First-principles data

## zinc-blende gallium phosphide (space group F-43m), niobium-on-gallium substitution, charge +1, spin 1/2, about D2d symmetry, nucleus: Ga with 4 P at 2.35 to 2.41 Å, 3.88 Å from the atom with the most spin, mean of 4 alike
PBEsol on HSE06 geometries results
remark: the isotropic part lacks core polarization
isotropic hf interaction constant a of ⁶⁹Ga: 3.74 MHz
Ga-69 dipolar hyperfine constant A_dip (A∥ = A_iso + 2A_dip): -0.68 MHz

## InGaZnO4 quenched into the amorphous state at 270 K ps⁻¹, O atom (bonded to 2 In and 1 Ga; 1.76 Å from the defect) at interstitial H (charge +1; as a hydroxyl; nearest metals Zn at 2.3 Å, Zn at 2.5 Å, Ga at 2.7 Å, Ga at 3.0 Å and In at 3.0 Å)
DFT (r2SCAN) results
remark: such values missed their lab check; a learned potential made the glass
¹⁷O QCC (C_Q): 4.10 MHz
quadrupolar asymmetry: 0.65